Computed values

binary-encounter-Bethe (BEB) theory on G0W0 levels//ωB97X-D3(BJ) gives gaseous RhH(PF3)3 (name: hydridotris(trifluorophosphine)rhodium) (remark: not checked against measurements) a total electron-impact ionization cross section Q_ion(10 eV) of 0.187 Å², a total electron-impact ionization cross section Q_ion(12 eV) of 0.928 Å², a total electron-impact ionization cross section Q_ion(15 eV) of 2.37 Å², a total electron-impact ionization cross section Q_ion(20 eV) of 5.67 Å², a total electron-impact ionization cross section Q_ion(30 eV) of 12.9 Å² and a total electron-impact ionization cross section Q_ion(50 eV) of 20.2 Å².
binary-encounter-Bethe (BEB) theory on G0W0 levels//ωB97X-D3(BJ) predicts that gaseous Mo(NtBu)2Cl (name: bis(tert-butylimido)chloromolybdenum) (remark: not checked against measurements) has a total electron-impact ionization cross section Q_ion(10 eV) of 0.370 Å², a total electron-impact ionization cross section Q_ion(12 eV) of 1.62 Å², a total electron-impact ionization cross section Q_ion(15 eV) of 5.54 Å², a total electron-impact ionization cross section Q_ion(20 eV) of 13.9 Å², a total electron-impact ionization cross section Q_ion(30 eV) of 25.5 Å² and a total electron-impact ionization cross section Q_ion(50 eV) of 34.7 Å².
binary-encounter-Bethe (BEB) theory on G0W0 levels//ωB97X-D3(BJ) predicts that gaseous AlH2(NiPr2) (name: (diisopropylamido)dihydridoaluminium) (remark: not checked against measurements) has a total electron-impact ionization cross section Q_ion(10 eV) of 0.257 Å², a total electron-impact ionization cross section Q_ion(12 eV) of 0.854 Å², a total electron-impact ionization cross section Q_ion(15 eV) of 3.33 Å², a total electron-impact ionization cross section Q_ion(20 eV) of 8.97 Å², a total electron-impact ionization cross section Q_ion(30 eV) of 16.9 Å² and a total electron-impact ionization cross section Q_ion(50 eV) of 22.9 Å².
binary-encounter-Bethe (BEB) theory on G0W0 levels//ωB97X-D3(BJ) predicts that gaseous nBu (name: butyl radical) (remark: not checked against measurements) has a total electron-impact ionization cross section Q_ion(10 eV) of 0.153 Å², a total electron-impact ionization cross section Q_ion(12 eV) of 0.347 Å², a total electron-impact ionization cross section Q_ion(15 eV) of 1.43 Å², a total electron-impact ionization cross section Q_ion(20 eV) of 4.10 Å², a total electron-impact ionization cross section Q_ion(30 eV) of 8.09 Å² and a total electron-impact ionization cross section Q_ion(50 eV) of 11.3 Å².